Computed values

Ga substituting for Cd (next to 4 S) in Mg2Cd3S4Te (space group I-4m2) (1 in 15) was studied in DD-r²SCANH (remark: doubtful: the k-mesh, or the interpolation on it, may be too coarse), where its calculated largest energy gap near the Fermi level equals 1.577 eV and its total magnetization of the cell equals 1 μB.
Within r²SCAN+rVV10, the Al3NiRh2Zr2Hf (010) surface (space group No. 38) (t_film = 12.1 Å) is found to have a density of states within about 0.2 eV of the Fermi energy of 0.676 states/eV per atom.
Within vdW-DF-cx, the In5NiY3 (10-10) surface (space group No. 189) (t_film = 12.8 Å) (remark: doubtful: it includes the strain energy of another functional's geometry) is found to have a specific surface energy of 1.20 J/m2.
Within LDA+U, CaCuPtO4 (space group Imma) is found to have a maximum atom-resolved spin moment of 0.624 μB.
Al8Pt3Ru5 (space group No. 221) was studied in r2SCAN, where its mixing energy relative to RuAl and PtAl in the Pm-3m structure equals -146.1 meV per atom.
Zr2Te3Se (space group Cm) was studied in r2SCAN, where its longitudinal sound velocity vl (polycrystalline) equals 3.634 km s⁻¹, its transverse elastic wave velocity in the polycrystal equals 2.072 km s⁻¹ and its θD^el equals 231.5 K.
Within r²SCAN+rVV10, nitrogen incorporated on the oxygen sublattice (N_O) (site 1 of 3) in HfCaGeO5 (space group No. 15) (1/20 substitution) is found to have a total magnetization of the cell of 1 μB and a maximum atom-resolved spin moment of 0.705 μB.
Within vdW-DF-C09, a neutral indium-site vacancy (V_In) (next to 1 Au, 1 Cu and 6 Sn) in Sn3InCuAu (space group No. 156) (36-atom simulation cell) is found to have a density of states within about 0.4 eV of the Fermi energy of 0.404 states/eV per atom.
AuAgRh2P4O16 (space group No. 12) was studied in r2SCAN, where its density of states within about 0.4 eV of the Fermi energy equals 0.406 states/eV per atom, its spin polarization near EF equals -19.06 % and its maximum atom-resolved spin moment equals 0.274 μB.
Within r2SCAN, the (110) surface of TiIr4Al5 (space group P4/mmm) (4.2 Å film) is found to have a specific surface energy of 2.21 J/m2.
Al4RhRu3 (space group No. 139) was studied in PBEsol (remark: without LO-TO splitting), where its top zone-centre optical mode equals 362 cm-1.
Within r2SCAN, NbTa3N4O4 (space group No. 5) is found to have a calculated Eg of 1.75 eV.
RuSn2 (space group I4/mcm) was studied in r2SCAN, where its density of states within about 0.4 eV of the Fermi energy equals 0.628 states/eV per atom.
A neutral silver-site vacancy (V_Ag) in PtAgScO4 (space group No. 74) (28-atom simulation cell) was studied in r2SCAN, where its average displacement of first-nearest-neighbor atoms away from the defect site equals -0.003 Å and its largest atomic shift in the host crystal equals 0.068 Å.
Sn2Pb2Te3Se (space group No. 8) was studied in HSE06 (remark: doubtful: it includes the strain energy of another functional's geometry), where its mixing energy relative to PbSnSe2 and PbSnTe2 in the P21/m structure equals 36.59 meV per atom.
the Ni2Ir (001) surface (space group No. 139) (t_film = 15.4 Å) was studied in rVV10, where its density of states within about 0.2 eV of the Fermi energy equals 1.748 states/eV per atom.
ZnMg4STe4 (space group No. 1) was studied in PBEsol, where its average volume per atom equals 29.8 Å3/atom.
Ta5W2CN6 (space group P3m1) was studied in HSE06, where its density of states within about 0.4 eV of the Fermi energy equals 0.236 states/eV per atom.
the AlZn3Ag3 (0001) surface (space group No. 176) (t_film = 11.1 Å) was studied in r2SCAN, where its calculated Eg equals 0.00 eV.
Gold incorporated on the silicon sublattice (Au_Si) (site 1 of 3) in orthorhombic BaSi2 (space group No. 62) (1/32 substitution) was studied in PBEsol, where its substitutional energy equals 0.80 eV.
Within PBEsol, U3RuRh2Sn3 (space group P-6) is found to have an average volume per atom of 20.1 Å3/atom.
AgRaLiAs2 (space group No. 119) was studied in r2SCAN, where its cell parameter a equals 4.683 Å, its c-axis length equals 10.81 Å, its crystal density equals 6.871 g/cm^3, its average nearest-neighbor distance ⟨dNN⟩ equals 2.838 Å and its min. internuclear distance equals 2.585 Å.
Within r2SCAN, Al substituting for Ga in rock-salt GaN (space group Fm-3m) (1 in 27) is found to have a cell parameter a of 4.211 Å, a mean dopant-site bond length (CN = 6) of 2.069 Å and a lattice volume change on a per-atom basis of -0.428 %.
the TaMg2N3 (100) surface (space group No. 36) (t_film = 15.2 Å) was studied in PBEsol, where its calculated minimum direct band gap equals 2.994 eV.